Computed values

## CCHCHCC adsorbate on the Al/Sc-terminated Al3Sc(111) facet
r2SCAN+rVV10//rev-vdW-DF2 results
remark: the same calculation in rev-vdW-DF2 missed its lab check
energy of formation from CH4(g) and H2(g): 7.68 eV

## CF3C(O)O on Cu(111)
RPBE//rev-vdW-DF2 results
remark: the same calculation in rev-vdW-DF2 missed its lab check
formation energy relative to H2O(g), CH4(g), HF(g) and H2(g): 5.30 eV

## one N atom replacing one O atom in a-InGaZnO4 at a reduced density of 5.24 g/cm³, on a threefold O site with Ga (1.84, 1.84 Å) and Zn (2.04 Å) neighbors in the defect-free host, Fermi energy at the conduction band edge, with respect to ½N2 and ½O2
HSE results
remark: a learned potential made the glass; not checked against measurements, and a related check on crystals missed; a single hole may be bound too weakly; one site in one model
E_f (q = 0): 4.42 eV

## adsorbed Mo(HBr)(NH2)Br3 on β-phase Mo2N(001) with a mixed Mo–N termination
r2SCAN+rVV10//rev-vdW-DF2 results
remark: the same calculation in rev-vdW-DF2 missed its lab check; may include the slab's own magnetism; some starts fell apart, so it may be short-lived
ΔE_form (ref. Mo(s), HBr(g), NH3(g), H2(g)): -7.46 eV